r2SCAN gives an O atom (bonded to 2 In and 2 Ga; 3.74 Å from the defect) at interstitial H (charge +1; as a hydroxyl; nearest metals Zn at 2.2 Å, Zn at 2.4 Å, Zn at 2.7 Å, In at 2.7 Å and In at 2.9 Å) in amorphous InGaZnO4 (a-InGaZnO4) (remark: such values missed their lab check; a learned potential made the glass) a ¹⁷O quadrupolar coupling constant C_Q of -2.21 MHz and an asymmetry parameter of the nuclear quadrupole interaction of 0.88.